Simulation summary

1. BiMg$_{8}$ [I4/mmm]: DFT (r2SCAN) real part of the dielectric function at 633 nm -25, dielectric loss factor ε″ at 633 nm wavelength 15
2. Ag$_{2}$Au$_{3}$Sr [Cmcm]: DFT (r2SCAN) real part of the dielectric function at 633 nm -11, dielectric loss factor ε″ at 633 nm wavelength 16